Computed values

According to r2SCAN+rVV10, amorphous Si₀.₇₅Ba₀.₁₅Al₀.₁O₁.₄N₀.₂₇ (remark: a learned potential made the glass; the cells have voids; this method failed its lab check; its conductivities tend to be low) has a κ at 300 K in the Allen-Feldman model of 0.811 W m⁻¹ K⁻¹ and a thermal diffusivity coefficient at 300 K of 0.453 mm²/s.
At the r2SCAN+rVV10 level, amorphous (In₂O₃)₀.₄₂₉(GeO₂)₀.₃₇₁(SnO₂)₀.₂ (remark: a learned potential made the glass; this method failed its lab check; its conductivities tend to be low) shows a κ at 300 K in the Allen-Feldman model of 0.754 W m⁻¹ K⁻¹ and a thermal diffusivity coefficient at 300 K of 0.307 mm²/s.
According to r2SCAN+rVV10, amorphous (Al₂O₃)₀.₅₀₄(SiO₂)₀.₂₄₁(BaO)₀.₁₈(SrO)₀.₀₇₅ (remark: a learned potential made the glass; this method failed its lab check; its conductivities tend to be low) has a κ at 300 K in the Allen-Feldman model of 0.948 W m⁻¹ K⁻¹ and a thermal diffusivity coefficient at 300 K of 0.455 mm²/s.
At the r2SCAN+rVV10 level, amorphous Si59Al30Zr11 oxide (remark: a learned potential made the glass; the cells have voids; this method failed its lab check; its conductivities tend to be low) shows a κ at 300 K in the Allen-Feldman model of 0.830 W m⁻¹ K⁻¹ and a thermal diffusivity coefficient at 300 K of 0.438 mm²/s.
At the r2SCAN+rVV10 level, amorphous (La₂O₃)₀.₂₅₈(TiO₂)₀.₄₀₃(HfO₂)₀.₃₄ (remark: a learned potential made the glass; this method failed its lab check; its conductivities tend to be low) shows a κ at 300 K in the Allen-Feldman model of 0.773 W m⁻¹ K⁻¹ and a thermal diffusivity coefficient at 300 K of 0.334 mm²/s.
At the r2SCAN+rVV10 level, amorphous Al56Si30P14 oxide (remark: a learned potential made the glass; the cells have voids; this method failed its lab check; its conductivities tend to be low) shows a κ at 300 K in the Allen-Feldman model of 0.972 W m⁻¹ K⁻¹ and a thermal diffusivity coefficient at 300 K of 0.488 mm²/s.
At the r2SCAN+rVV10 level, amorphous Si₀.₆₁Y₀.₃₉O₁.₁₂N₀.₄₆ (remark: a learned potential made the glass; this method failed its lab check; its conductivities tend to be low) shows a κ at 300 K in the Allen-Feldman model of 0.797 W m⁻¹ K⁻¹ and a thermal diffusivity coefficient at 300 K of 0.374 mm²/s.
At the r2SCAN+rVV10 level, amorphous (In₂O₃)₀.₆₉₅(SiO₂)₀.₃₀₅ (remark: a learned potential made the glass; this method failed its lab check; its conductivities tend to be low) shows a κ at 300 K in the Allen-Feldman model of 0.674 W m⁻¹ K⁻¹ and a thermal diffusivity coefficient at 300 K of 0.284 mm²/s.
According to r2SCAN+rVV10, amorphous (Al₂O₃)₀.₆(La₂O₃)₀.₃₄(Ta₂O₅)₀.₀₆ (remark: a learned potential made the glass; this method failed its lab check; its conductivities tend to be low) has a κ at 300 K in the Allen-Feldman model of 0.831 W m⁻¹ K⁻¹ and a thermal diffusivity coefficient at 300 K of 0.376 mm²/s.
At the r2SCAN+rVV10 level, amorphous (Nb₂O₅)₀.₆₈₂(La₂O₃)₀.₁₈₇(SiO₂)₀.₁₃₁ (remark: a learned potential made the glass; this method failed its lab check; its conductivities tend to be low) shows a κ at 300 K in the Allen-Feldman model of 0.732 W m⁻¹ K⁻¹ and a thermal diffusivity coefficient at 300 K of 0.341 mm²/s.
According to r2SCAN+rVV10, amorphous Si₀.₅₄Al₀.₂₄Y₀.₂₂O₁.₃₃N₀.₂₉ (remark: a learned potential made the glass; this method failed its lab check; its conductivities tend to be low) has a κ at 300 K in the Allen-Feldman model of 0.884 W m⁻¹ K⁻¹ and a thermal diffusivity coefficient at 300 K of 0.432 mm²/s.
According to r2SCAN+rVV10, amorphous Ge₂₄Se₇₆ (at.%) (remark: a learned potential made the glass; this method failed its lab check; its conductivities tend to be low) has a κ at 300 K in the Allen-Feldman model of 0.138 W m⁻¹ K⁻¹ and a thermal diffusivity coefficient at 300 K of 0.110 mm²/s.